LDA predicts that a sheet of TaMoS2Se2 (P2/m, monoclinic) (2 layers) has a work function of 5.78 eV.
OFR2 gives a neutral Ta vacancy (V_Ta) in TaWMo2 (P4/mmm, tetragonal) (32-atom cell) a density of states within about 0.4 eV of the Fermi level of 0.640 states/eV per atom.